DFT results

Compound  System  Theory  Remark  Result
low-cristobalite SiO2(101) carrying 4.9 single silanol (≡Si–OH) sites per nm²  etch step (*O)2SiF2 + H2(g) → (*O)SiHF2 + *OH (H2 breaking the Si-O back bond; once the site has reacted with 1 HF), simulation cell of 1.63 nm²  r2SCAN+rVV10  -  Si-H distance at the transition state (a bond that the reaction forms) 1.63 Å; O-H distance at the transition state (a bond that the reaction forms) 1.19 Å; scissile H–H bond length in the transition-state geometry 1.06 Å; silicon–oxygen separation in the transition state for the bond that breaks 1.88 Å; ν_imag(TS) (lower bound) 1095 1/cm
Si(111), with one Cl on each top Si atom  etch step H(g) → H (on its neighbour Si), with none of the surface's bonds parted (the first reaction of H• near the Si-Si back bond of (*Si)3SiCl), 1.15 nm² cell  r2SCAN+rVV10  the saddle may be that of another motion  interatomic Si-H distance in the activated complex (bond made by the reaction) 3.09 Å; lower bound on ν‡, the imaginary frequency at the saddle point 308 1/cm